First-principles data

formula & symmetry & method & static dielectric constant κ \\
\hline
AlBiTeO6 & P-31c, No. 163 & r²SCAN & 22.6 \\